DFT results

## beta-germanium(IV) sulfide
an optimally tuned hybrid with spin-orbit coupling results
theoretical band gap: 4.27 eV
observed: GeS2 (amorphous, glass): optical gap = 3.2 eV (approximate)

## NiAs-type aluminium arsenide, (112̄2) surface
r²SCAN results
surface energy: 0.63 J/m²

## Ba24Bi15O60(NO4) [R3m]
r²SCAN results
formation energy: -1.89 eV per atom

## Cd1 Cu2 In2 Se5 [Cm, No. 8], neutral Se monovacancy (V_Se), selenium chemical potential at its upper limit
r2SCAN+rVV10 results
formation energy: 2.30 eV

## Ba3 O4 Zn1 [R3̄c, No. 167]
HSE06 results
theoretical least direct gap: 3.49 eV
density: 6.04 g/cm³
energy above competing phases: 34 meV/atom

## hafnium dioxide [Pbcn, No. 60], (010) surface
r²SCAN results
semilocal ionisation energy: 7.63 eV
semilocal electron affinity: 2.33 eV
observed: HfO2 (phase not stated): electron affinity = 2.5 eV

## Ag7Zn(P2O7)4 [C2]
r²SCAN results
remark: the magnetic order is undecided
largest atomic moment: 0.46 μB
magnetisation: 0.02 T

## Al20 Cr2 Pr1 [Fd3̄m, No. 227]
r²SCAN results
remark: 4f levels left out
theoretical band gap: 0.00 eV

## Rh3 Sr1 Zn2 [P6/mmm, No. 191]
r²SCAN results
formation energy: -0.39 eV per atom

## N1 Sc1 Zr4 [C2/c, No. 15], (310) surface
r²SCAN results
surface energy: 1.80 J/m²

## Fe9 Nb2 Zr1 [P3m1, No. 156]
r²SCAN results
density: 7.90 g/cm³
energy above competing phases: 22 meV/atom
cohesive energy: 5.09 eV/atom
states at Fermi level: 0.75 per eV per atom

## Rh1 Si2 Zr1 [Pnma, No. 62], neutral Rh monovacancy (V_Rh), rhodium chemical potential at its upper limit
r²SCAN results
formation energy: 2.77 eV

## B20 iron monogermanide [P2₁3, No. 198], (201) surface
r²SCAN results
surface energy: 1.17 J/m²

## Al1 Si1 Ti1 [Cmcm, No. 63], (021) surface
r²SCAN results
surface energy: 1.73 J/m²

## A-site-ordered perovskite YCu₃Mn₄O₁₂
r²SCAN results
density: 6.07 g/cm³
energy above competing phases: 5 meV/atom
cohesive energy: 5.06 eV/atom
states at Fermi level: 0.20 per eV per atom

## HfZr5N3 [Cmmm], interstitial B
r²SCAN results
binding energy of one added B atom: 0.33 eV
volume that one added B atom takes up: 3.3 Å³
change of the cell's net moment with one B atom added: 0.00 μB